First-principles data

At the r2SCAN level, ordered BaSi₀.₂₅Ge₀.₇₅ (Cm) shows an average distance from the Ba site to its 15 nearest neighbors of 3.865 Å.